PBEsol+SOC run on Ga2NAs in R3m finished: electronic DOS in a window of about ±0.2 eV centered on the Fermi energy = 0.117 states/eV per atom
HSE12 run on IrGe in No. 216 finished: electronic DOS in a window of about ±0.2 eV centered on the Fermi energy = 0.305 states/eV per atom, average electron speed at the Fermi level = 10.09 10⁵ m/s, isotropic shear modulus μ (Hill approximation) = 13.28 GPa, Hill Young's modulus E_H = 38.66 GPa, relative energy vs. the Pnma polymorph = 638.0 meV per atom, Poisson's ratio ν_H in the Hill approximation = 0.455
r2SCAN meta-GGA run on Pd3Pb4 in No. 12, constrained to the Pd3Sn4 lattice finished: electronic DOS in a window of about ±0.2 eV centered on the Fermi energy = 0.396 states/eV per atom
DFT (PBEsol) run on Cu4ZnGa3 in R-3m finished: electronic DOS in a window of about ±0.2 eV centered on the Fermi energy = 0.288 states/eV per atom
rMS-RPBEl run on Pb3HgTe4 in No. 123, at 6 GPa (remark: doubtful: the average over energy may be far from the value at the Fermi level itself, and can even change the other way) finished: electronic DOS in a window of about ±0.2 eV centered on the Fermi energy = 0.298 states/eV per atom
DFT (PBEsol) run on InB3P4 in No. 8 finished: electronic DOS in a window of about ±0.2 eV centered on the Fermi energy = 0.196 states/eV per atom
r2SCAN meta-GGA run on molybdenum iron boride in No. 127, (110)-plane biaxial strain: +0.8% finished: electronic DOS in a window of about ±0.2 eV centered on the Fermi energy = 0.474 states/eV per atom, spin polarization near E_F = 8.75 %, highest spin magnetic moment among all atomic sites = 2.261 μB, strain energy = 2.472 meV per atom, mean in-plane normal stress in the tension-positive convention = 4.687 GPa
PBEsol+SOC run on Ba2Au4GaGe3 in No. 115 finished: electronic DOS in a window of about ±0.2 eV centered on the Fermi energy = 0.471 states/eV per atom